Calculated properties

When a Ti_{Ge} center in A15 niobium-germanium (1-in-8 replacement) is calculated with MS-PBEl (remark: doubtful: it includes the strain energy of another functional's geometry), the substitution energy is 0.81 eV.